Computed values

beta-NiB4O7 by r2SCAN+U => volume scaling exponent of the magnetic moment 0.00, bulk modulus 233 GPa
Ca6CuAg5 (Cmmm, orthorhombic) by r²SCAN => calculated band-gap energy 0.0 eV
NiRhPdGa (F-43m, cubic) by r²SCAN => site-projected magnetic moment of Ni 0.87 μ_B, site-projected magnetic moment of Rh 0.24 μ_B, site-projected magnetic moment of Pd 0.05 μ_B
Mg3Ga3Sn (P63/m) by r²SCAN => real part of the dielectric function at 633 nm -39, ε2 at 633 nm 32
CuHg2TeO6 (C2/m) by r²SCAN => hole effective mass at 7° from the c axis 1.4 m₀, mh* (∥ b) 1.7 m₀, hole mass 7° off the bc-plane normal 15 m₀
NaPdPSe4 (I4/mcm, tetragonal) by r2SCAN+rVV10 => average electron effective mass 0.45 m₀
LiTlCa2Cl6 (R3, rhombohedral) by r2SCAN+rVV10 => convex hull distance ΔE_hull 55 meV atom⁻¹, cohesive energy Ec 3.94 eV atom⁻¹, density 3.14 g/cm3, energy of formation including the spin-orbit interaction -2.291 eV atom⁻¹
MgTiRuRh (F-43m, cubic) by r²SCAN => average Bader volume of Mg 4.9 Å3, average Bader volume of Ti 9.5 Å3, average Bader volume of Ru 21.8 Å3, average Bader volume of Rh 21.7 Å3
Mg18Al11 (Cm) by r²SCAN => volume 20 Å3/atom
Ca2LaTaO6 (R-3, rhombohedral) by r²SCAN => electron density-of-states effective mass 0.82 m₀, effective DOS Nc (T = 300 K) 1.9e+19 per cm³, energy of the next conduction band above the lowest one 0.59 eV, hole mass 3.7 m₀, hole density-of-states effective mass 11 m₀, Nv at 300 K 8.6e+20 per cm³
Ta2V3Ru (R-3m) by r²SCAN => shear modulus μ 94.7 GPa, tensile modulus 251 GPa, Poisson's ratio 0.32, density 11.4 g/cm3, bulk modulus 235 GPa, elastic anisotropy index Aᵁ 0.06
Ir2Cd3H12 (P1, triclinic) by r²SCAN => average Bader volume of Ir 18.1 Å3, average Bader volume of Cd 17.8 Å3, average Bader volume of H 6.9 Å3